First-principles data

[binary-encounter-Bethe (BEB) theory on Hartree-Fock orbitals with an ωB97M-V threshold] gaseous AsHF, name: fluorohydridoarsenic (remark: not checked against measurements): ionization rate constant Kiz for Maxwellian electrons at Te = 2 eV = 1.7e-16 m³/s, ionization rate constant Kiz for Maxwellian electrons at Te = 3 eV = 1.2e-15 m³/s, ionization rate constant Kiz for Maxwellian electrons at Te = 5 eV = 7.1e-15 m³/s, ionization rate constant Kiz for Maxwellian electrons at Te = 10 eV = 3.5e-14 m³/s
[PBE0-D3(BJ)] gas-phase reaction AlH2(CH3O) → AlH3 + HCHO (remark: the same calculation in ωB97M-V missed its lab check): 298 K enthalpy of reaction = 229.4 kJ mol⁻¹, ΔrS at 298 K, 1 bar = 131 J/(mol K)